Relaxed structures from a DFT study of an O vacancy near the interface of HfO2/SiO2 on Si0.75Ge0.25(001) strained to Si

They can include metastable forms and reference structures, such as a clean host or a free molecule. Learned potentials proposed many of the starting structures, and made any amorphous part.

A periodic cell (Ge44H8Hf66O259Si200), relaxed in HSE06:
577
Lattice="10.8885 10.8885 0 -10.8885 10.8885 0 1.0626 -0.3853 38.1647" pbc="T T T"
O -8.04 13.63 0.099
O 2.847 13.628 0.102
O -2.565 8.113 0.153
Si -1.408 9.252 0.218
Si -6.842 14.73 0.238
Si 4.045 14.728 0.241
O -2.567 19.003 0.154
Si -1.409 20.14 0.218
Si 1.599 1.728 0.337
Si 2.001 7.046 0.3
Si -6.814 9.373 0.298
Si 4.072 9.373 0.298
Si 1.598 12.615 0.341
Si 2.002 17.935 0.301
Si -3.679 6.967 0.415
Si -3.68 17.855 0.416
Si -1.752 3.547 0.507
Si -3.393 12.669 0.509
Si 7.495 12.67 0.508
Si -1.752 14.434 0.511
Si 0.25 8.122 1.516
Si 0.25 19.01 1.515
Si 3.062 5.485 1.647
Ge -5.297 8.164 1.647
Ge 5.59 8.163 1.647
Ge -8.06 10.927 1.558
Ge 2.826 10.925 1.561
Si 8.508 10.917 1.649
Si -5.213 13.645 1.629
Si 5.675 13.644 1.63
Si 3.061 16.372 1.648
Ge -2.584 5.368 1.748
Si -2.38 10.916 1.651
Ge -2.584 16.256 1.749
Ge 0.065 2.736 1.773
Ge 0.065 13.622 1.779
Si -6.592 12.241 2.947
Si 4.296 12.24 2.949
Ge 1.551 4.194 3.006
Si -1.073 6.765 2.965
Si -9.369 9.505 2.982
Si 1.517 9.506 2.986
Ge -3.872 9.594 2.988
Ge 7.016 9.594 2.986
Ge 1.552 15.08 3.01
Si -1.073 17.655 2.966
Si -3.976 4.076 3.147
Si -6.555 6.782 3.115
Si 4.332 6.782 3.116
Si -3.977 14.964 3.149
Si -1.123 1.271 3.18
Si -1.123 12.157 3.186
Si -2.544 2.694 4.431
Si 0.195 5.485 4.446
Ge -2.482 8.132 4.354
Si -7.978 8.18 4.376
Si 2.91 8.18 4.378
Si -5.28 10.911 4.388
Si 5.609 10.911 4.387
Ge -7.958 13.602 4.361
Si -2.545 13.582 4.434
Ge 2.933 13.6 4.367
Si 0.195 16.374 4.447
Ge -2.482 19.022 4.354
Si -5.242 5.453 4.525
Si -10.632 10.823 4.479
Si 0.256 10.82 4.488
Si -5.244 16.342 4.526
Si -1.158 4.073 5.785
Si 4.254 4.082 5.79
Si -3.847 6.807 5.83
Si 1.564 6.832 5.757
Si -6.607 9.527 5.775
Si -1.149 9.491 5.784
Si 4.283 9.527 5.775
Si -9.302 12.235 5.808
Si -3.915 12.236 5.759
Si 1.589 12.233 5.815
Si 6.975 12.237 5.756
Si -1.159 14.963 5.788
Si 4.258 14.971 5.792
Si -3.849 17.698 5.83
Si 1.565 17.722 5.757
Si -1.146 20.385 5.777
Ge -2.537 10.867 7.142
Ge 8.355 10.869 7.137
Si 0.207 2.71 7.164
Si -2.482 5.447 7.18
Ge 2.899 5.457 7.165
Ge 0.179 8.117 7.183
Si -5.232 8.173 7.169
Si 5.655 8.174 7.172
Si -7.927 10.909 7.172
Si 2.966 10.905 7.179
Ge -5.282 13.584 7.152
Si 0.207 13.6 7.167
Ge 5.614 13.585 7.153
Si -2.485 16.338 7.18
Ge 2.903 16.349 7.165
Ge 0.181 19.016 7.176
Si -1.152 1.345 8.524
Si -6.57 6.796 8.543
Si 4.314 6.794 8.541
Ge -9.323 9.548 8.549
Ge 1.564 9.543 8.549
Si -1.155 12.235 8.525
Ge -3.898 14.987 8.546
Ge -3.888 4.095 8.551
Si 1.537 4.081 8.553
Si -1.165 6.762 8.613
Si -3.886 9.512 8.568
Si 7.007 9.516 8.564
Si -6.602 12.235 8.593
Si 4.298 12.235 8.595
Si 1.54 14.974 8.552
Si -1.167 17.666 8.602
Si 2.938 2.769 9.907
Si -5.26 5.446 9.946
Si 5.62 5.446 9.947
Si -2.528 8.159 9.944
Si 8.357 8.164 9.944
Si -5.207 10.89 9.943
Si 0.142 10.87 9.912
Si 5.699 10.894 9.948
Si 11.031 10.87 9.915
Si 2.946 13.658 9.901
Si 0.201 5.402 9.973
Ge 2.956 8.142 9.959
Ge -7.922 8.154 9.957
Ge -2.535 13.563 9.952
Ge 8.363 13.558 9.959
Si 0.206 16.317 9.954
Si 1.545 1.371 11.137
Si 1.546 12.264 11.126
Si -1.18 4.055 11.32
Si -3.901 6.801 11.279
Si 1.556 6.77 11.336
Si 6.973 6.81 11.274
Si -6.523 9.537 11.301
Si -1.195 9.521 11.349
Si 4.363 9.538 11.279
Si -1.192 14.983 11.279
Si 1.565 17.677 11.329
Si 4.3 4.088 11.358
Si 9.693 9.523 11.353
Si -3.894 12.205 11.399
Si 7.018 12.204 11.417
Si 4.31 14.975 11.353
Ge -7.947 10.975 12.522
Ge 2.95 10.974 12.504
Ge 0.163 13.527 12.539
Ge 0.164 2.577 12.6
Ge -2.558 5.444 12.691
Si 2.961 5.49 12.717
Ge -5.195 8.162 12.742
Si 0.201 8.153 12.68
Ge 5.662 8.163 12.734
Ge -2.569 16.346 12.68
Si 2.982 16.399 12.695
Si 0.209 19.054 12.68
Si -2.549 10.843 12.796
Si 8.359 10.836 12.829
Si -5.24 13.592 12.762
Si 5.662 13.596 12.764
Ge 1.565 4.013 13.91
Si -9.256 9.576 13.894
Si 1.632 9.575 13.868
Ge 1.558 14.948 13.868
Si -1.147 6.816 14.072
Si -6.608 12.196 14.085
Si -1.127 12.193 14.063
Si 4.275 12.206 14.07
Si -3.918 14.97 14.142
Si -1.161 17.729 14.055
Si 4.213 6.894 14.176
Si 9.824 12.086 14.17
Si 7.001 14.947 14.157
Si 4.256 17.762 14.174
Ge -3.841 9.492 14.335
Ge 7.003 9.498 14.32
Si 0.019 5.172 15.225
Si 2.627 13.381 15.226
Si 0.018 16.095 15.201
Si 2.634 2.446 15.283
Si -2.164 2.908 15.327
Si -7.603 8.738 15.311
Si 3.243 8.756 15.344
Si 0.542 11.054 15.289
Si -2.187 13.854 15.309
Si -5.026 5.724 15.444
Si 5.824 5.736 15.421
Si -5.817 10.387 15.374
Si 5.04 10.403 15.383
Si 0.604 0.033 15.516
Si -2.63 7.806 15.623
Si 8.214 7.818 15.588
O 1.558 12.254 15.727
O 1.604 1.307 15.847
O -1.081 4.064 15.788
O 7.059 6.709 15.845
O -1.084 14.992 15.767
O -3.81 6.718 15.888
H 0.769 5.794 16.335
H 0.788 16.705 16.303
O 3.063 3.292 16.6
O 3.042 14.186 16.572
O 0.3 10.239 16.695
O -2.724 13.109 16.66
O 8.155 13.072 16.675
O 2.47 8.644 16.819
H -5.584 10.797 16.789
H 5.298 10.822 16.79
O 2.493 19.558 16.782
O 5.12 5.41 16.852
O 5.126 16.275 16.858
O -1.992 8.078 17.116
O -2.073 18.985 17.092
Si 1.263 20.414 17.468
Si 1.276 9.366 17.671
Si 2.585 3.437 18.135
Si 2.572 14.287 18.113
O -4.451 14.428 18.055
O 6.466 14.436 18.072
O 1.057 4.018 18.226
O -0.866 5.928 18.168
Si 7.853 13.611 18.167
Si -3.032 13.653 18.15
O 1.06 14.908 18.223
O -0.767 16.91 18.158
O 0.231 19.375 18.175
Si 5.309 4.676 18.266
Si 5.306 15.54 18.274
Si -1.111 18.486 18.306
Si -1.105 7.516 18.361
O 0.328 8.261 18.377
O -1.67 3.485 18.639
O -1.694 14.48 18.594
O -8.969 10.399 18.676
O 2.642 12.816 18.747
O 2.684 2 18.829
O 3.809 4.301 18.781
Si -0.399 4.508 18.807
O 1.964 10.277 18.817
O 3.814 15.115 18.776
Si -0.386 15.454 18.787
O -3.375 12.437 19.133
O 7.462 12.397 19.132
O -4.96 5.583 19.445
O 5.966 5.588 19.433
Si -8.859 11.687 19.654
Si 2.043 11.653 19.672
O -1.879 7.768 19.791
O -1.841 18.706 19.764
O 0.521 1.282 20.032
O 0.533 12.14 20.036
O -4.241 10.113 20.125
O 6.642 10.089 20.133
O -0.184 4.732 20.379
Si 7.514 11.442 20.416
Si -3.366 11.465 20.409
O -0.187 15.643 20.366
O -1.785 11.141 20.638
O 9.104 11.141 20.623
Si -4.522 5.202 20.959
O -8.019 11.43 21.005
O 2.904 11.478 21.021
Si -4.514 16.088 20.953
Si -0.519 1.037 21.216
O -3.082 4.545 21.24
Si -0.512 11.919 21.22
O -3.079 15.429 21.246
Si -1.705 7.999 21.387
Hf -4.903 8.815 21.44
Si -1.699 18.898 21.371
Hf 5.979 8.806 21.454
O -5.629 15.068 21.574
O 5.263 15.066 21.593
O -4.525 6.673 21.66
O 6.361 6.67 21.656
O 3.225 5.77 21.826
O -0.545 8.954 21.786
O -3.845 12.131 21.79
O 7.05 12.107 21.802
O 3.233 16.663 21.829
O -0.541 19.846 21.789
Hf -1.195 4.471 21.987
O -6.74 8.24 22.041
O 4.137 8.236 22.035
Hf -1.185 15.363 21.978
O -0.877 2.419 22.059
O -0.86 13.311 22.052
O -1.59 6.584 22.228
O -3.055 8.573 22.194
O 7.838 8.571 22.183
O -1.592 17.474 22.2
O 2.843 3.151 22.306
Si 3.87 4.379 22.338
O 1.543 7.717 22.315
O 2.841 14.049 22.329
O 1.552 18.613 22.308
Si 3.872 15.273 22.352
O 0.152 0.293 22.49
Si 3.002 7.199 22.53
O 0.151 11.177 22.498
Si 3.009 18.093 22.531
O -5.482 10.267 22.729
O 5.398 10.266 22.738
Hf -7.774 11.93 22.907
Hf 3.123 11.933 22.931
O 0.375 4.811 23.307
Hf 0.689 9.246 23.296
O 0.379 15.706 23.305
Hf 0.694 20.138 23.295
O -8.298 9.972 23.443
O 2.586 9.969 23.444
Hf -3.329 6.644 23.485
Hf -3.321 17.531 23.474
Hf -4.324 11.748 23.677
Hf 6.564 11.741 23.69
O -6.021 12.822 23.724
O 4.876 12.831 23.737
O 1.579 1.831 23.873
O 1.577 12.719 23.881
O 3.829 4.604 23.994
O -4.431 5.017 23.985
O 3.827 15.503 24.006
O -4.428 15.906 23.977
Hf -0.462 1.554 24.108
O -2.048 4.871 24.103
Hf -0.461 12.443 24.111
O -2.044 15.767 24.093
O 3.338 7.217 24.202
O -5.02 7.614 24.214
O 5.869 7.614 24.199
O -2.491 12.882 24.158
O 8.395 12.876 24.167
O 3.339 18.113 24.203
Hf 1.834 3.839 24.331
Hf -6.452 9.205 24.286
Hf 4.432 9.2 24.289
Hf 1.833 14.729 24.334
O 0.562 7.836 24.824
O 0.564 18.725 24.82
Hf -0.476 6.04 24.887
O -2.173 7.445 24.942
O -0.257 10.622 24.895
O 10.635 10.622 24.892
Hf -0.474 16.929 24.887
O -2.171 18.334 24.934
O -4.674 10.162 25.046
Hf 5.03 5.921 25.142
O 6.211 10.157 25.055
O -7.183 11.219 25.236
O 3.704 11.222 25.233
Hf -3.4 14.505 25.169
Hf 7.486 14.502 25.175
Hf 5.03 16.812 25.152
O 0.107 3.069 25.415
O 0.105 13.963 25.417
O 1.364 5.489 25.611
O 1.365 16.381 25.613
O -4.328 12.575 25.675
O 6.561 12.57 25.689
Hf -6.366 13.077 25.858
Hf 4.524 13.08 25.87
O 2.702 3.014 26.046
O 2.703 13.903 26.049
O -5.316 14.901 26.082
O 5.572 14.9 26.09
Hf 2.146 7.318 26.171
O -7.187 8.777 26.187
O 3.698 8.776 26.187
Hf 2.147 18.211 26.17
O -4.199 6.269 26.49
O 6.688 6.271 26.482
O 3.744 6.027 26.663
O -2.286 9.769 26.679
O 8.603 9.769 26.677
O 3.742 16.918 26.668
O -1.112 5.998 26.764
O -1.114 16.888 26.761
Hf -2.596 7.581 26.942
Hf 8.292 7.581 26.936
Hf -0.368 10.431 26.949
Hf 10.522 10.432 26.947
Hf -4.07 10.644 26.909
Hf 6.82 10.644 26.915
O 1.452 0.776 27.017
O 1.273 9.123 27.034
O 1.452 11.664 27.018
O 1.273 20.012 27.033
O -2.913 3.754 27.07
Hf -7.874 10.472 27.074
Hf 3.012 10.471 27.075
O -2.913 14.644 27.064
O -0.965 1.459 27.201
O -0.964 12.348 27.201
Hf 0.929 2.713 27.317
Hf 0.929 13.602 27.317
O -6.202 11.792 27.506
O 4.684 11.788 27.51
O -4.39 8.825 27.718
O 6.502 8.823 27.721
Hf -4.387 15.808 28.05
Hf -4.386 4.918 28.058
O 1.933 6.899 28.225
O -0.922 7.931 28.181
O 1.932 17.79 28.226
O -0.923 18.82 28.179
O -3.635 12.03 28.333
O 7.255 12.027 28.341
O -0.51 3.914 28.359
O -0.511 14.804 28.358
O 2.235 3.782 28.477
Hf -2.024 13.388 28.537
Hf 8.866 13.387 28.54
O 2.234 14.672 28.478
Hf 3.371 5.466 28.649
O -5.988 14.571 28.623
O 4.901 14.567 28.628
O -2.872 6.173 28.706
Hf 3.368 16.358 28.652
O -2.874 17.062 28.701
Hf -0.94 5.857 28.906
Hf -0.942 16.747 28.904
O -5.68 6.397 29.004
O 5.208 6.397 29.001
O -8.125 9.715 29.037
O 2.764 9.714 29.037
O -0.274 10.327 29.027
O 10.614 10.327 29.026
Hf 0.823 8.508 29.136
Hf 0.822 19.397 29.136
Hf -5.3 12.772 29.354
Hf 5.589 12.769 29.361
O 0.913 1.867 29.518
Hf -5.125 8.333 29.549
O 0.913 12.756 29.518
Hf 5.764 8.331 29.551
O -3.599 14.353 29.564
O 7.29 14.351 29.569
O -5.489 10.482 29.803
O 5.399 10.48 29.806
O -7.163 12.395 30.053
O 3.725 12.393 30.058
O 0.17 6.932 30.271
O 0.167 17.821 30.27
Hf 2.349 2.966 30.359
O -1.631 12.755 30.423
O 9.259 12.754 30.427
Hf 2.35 13.855 30.36
O 2.888 5.1 30.532
O -3.515 8.211 30.534
O 7.374 8.208 30.536
O 2.888 15.99 30.535
Hf -7.28 10.365 30.682
Hf 3.606 10.363 30.683
Hf -0.003 11.37 30.741
Hf 10.886 11.369 30.741
O -1.351 4.64 30.916
O -1.352 15.528 30.916
O 0.891 9.352 31.044
O 0.888 20.241 31.044
O -6.476 8.481 31.057
O 4.411 8.479 31.057
O -5.039 13.378 31.4
O 5.849 13.377 31.404
Hf -2.967 14.122 31.555
Hf 7.923 14.121 31.559
O 1.941 0.839 31.756
O 1.06 3.679 31.822
O 1.94 11.727 31.759
O 1.059 14.568 31.822
Si -0.31 4.486 32.129
Si -3.178 8.403 32.099
Si 7.709 8.401 32.101
Si -0.31 15.374 32.129
O 3.507 3.381 32.218
O -3.819 4.915 32.246
O 3.506 14.27 32.22
O -3.819 15.804 32.245
Hf 0.268 7.857 32.303
Hf 0.267 18.746 32.303
O 2.395 7.206 32.419
O -1.72 7.841 32.357
O -1.014 10.982 32.435
O 9.876 10.981 32.435
O 2.394 18.096 32.419
O -1.721 18.727 32.36
O -3.426 9.947 32.479
O 7.463 9.946 32.48
Hf 2.513 5.18 32.614
Hf 2.512 16.069 32.615
Si -6.063 13.479 32.669
Si 4.824 13.48 32.673
O 0.349 5.803 32.773
O -3.078 12.589 32.792
O 7.811 12.588 32.794
O 0.349 16.691 32.773
O -4.382 7.584 32.915
O 6.505 7.583 32.918
O -7.68 9.833 32.858
O 3.209 9.832 32.858
O -6.643 11.999 33.03
O 4.244 12 33.034
O 4.73 5.946 33.102
Hf -6.836 7.946 33.122
Hf 4.053 7.945 33.123
Si -2.481 11.13 33.084
Si 8.408 11.129 33.086
Si -8.151 11.355 33.146
Si 2.737 11.354 33.148
O 4.731 16.836 33.101
O -1.115 3.573 33.238
O -1.114 14.462 33.238
Si -4.511 5.935 33.251
Si 6.378 5.934 33.252
O -5.465 14.186 34.011
O 5.422 14.187 34.013
O 0.293 8.702 34.098
O 0.293 19.59 34.099
O 1.916 0.775 34.461
O 1.915 11.661 34.464
O 2.441 5.189 34.574
O 2.442 16.078 34.575
O -3.704 5.835 34.664
O -2.626 10.942 34.706
O 8.263 10.941 34.707
O -3.703 16.722 34.665
Si -0.906 3.416 34.897
Si -0.906 14.304 34.897
O 3.417 7.596 34.978
O 3.418 18.486 34.978
O 0.62 2.869 35.241
O 0.62 13.756 35.243
O -1.263 4.889 35.438
O -1.627 7.444 35.411
O -2.092 13.369 35.429
O 8.797 13.368 35.429
O -1.263 15.777 35.439
O -1.627 18.331 35.412
O 3.484 2.514 35.494
Si -0.133 8.118 35.53
O 3.484 13.401 35.496
Si -5.78 13.66 35.538
Si 5.108 13.659 35.539
Si -0.133 19.006 35.531
Si 1.954 1.939 35.597
Si -2.405 6.043 35.627
Si 2.442 6.434 35.599
Si 1.953 12.825 35.6
Si -2.404 16.93 35.628
Si 2.443 17.324 35.599
Si -3.083 12.11 35.721
Si 7.805 12.11 35.721
O -4.693 12.437 35.662
O 6.195 12.437 35.662
O 0.937 6.962 35.88
O 0.938 17.851 35.881
O -0.076 9.181 36.788
O -5.449 14.643 36.798
O 5.438 14.641 36.8
O -0.076 20.069 36.788
O 1.868 1.235 37.051
O 2.842 5.858 37.068
O -3.023 5.971 37.124
O 1.866 12.122 37.054
O 2.844 16.747 37.068
O -3.023 16.858 37.125
O -2.778 11.647 37.227
O 8.11 11.648 37.227
H -5.102 9.563 37.256
H 5.786 9.562 37.257
H -0.202 3.6 37.352
H -0.199 14.486 37.356
O -6.864 7.892 37.99
O 4.022 7.893 37.988
